First-principles data

compound & case & functional & remark & result \\
\hline
amorphous phase of In-Ga-Zn-O with 2:1:2 cation stoichiometry & metal with a share of the trapped electrons at an O vacancy (charge 0) & r²SCAN & such values missed their lab check; a learned potential made the glass; some sites may ionize in a larger cell; some sites include a lasting rearrangement of the glass & average absolute value of e²qQ/h (C_Q) for ⁶⁷Zn at 12 such sites occupied by zinc 25.7 MHz; minimum magnitude of the ⁶⁷Zn quadrupolar coupling constant C_Q over 12 sites where that atom is Zn 10.8 MHz; greatest magnitude of C_Q = e²qQ/h for ⁶⁷Zn among 12 sites where the species is Zn 49.0 MHz; standard deviation (1σ) of the magnitude of the ⁶⁷Zn quadrupolar coupling constant C_Q over 12 Zn sites 12.0 MHz; gallium-71 quadrupolar coupling magnitude C_Q averaged across 16 sites where the atom is gallium 18.7 MHz; minimum absolute ⁷¹Ga quadrupolar coupling constant C_Q among 16 sites where that atom is Ga 10.3 MHz \\
amorphous In-Ga-Zn oxide (In:Ga:Zn = 5:1:6) & nearest metal to an H on metal at an O vacancy holding two H (charge 0) & HSE06 on r2SCAN geometries & such values missed their lab check; a learned potential made the glass; some sites include a lasting rearrangement of the glass & average absolute value of e²qQ/h (C_Q) for ⁶⁷Zn at 6 such sites occupied by zinc 18.7 MHz; minimum magnitude of the ⁶⁷Zn quadrupolar coupling constant C_Q over 6 sites where that atom is Zn 5.6 MHz; greatest magnitude of C_Q = e²qQ/h for ⁶⁷Zn among 6 sites where the species is Zn 33.7 MHz; standard deviation (1σ) of the magnitude of the ⁶⁷Zn quadrupolar coupling constant C_Q over 6 Zn sites 9.6 MHz; mean absolute value of C_Q(Zn-67) over the 3 sites bonded to 3 O plus 1 H 21.0 MHz; mean absolute value of C_Q(Zn-67) over the 3 sites bonded to 4 O plus 1 H 16.3 MHz \\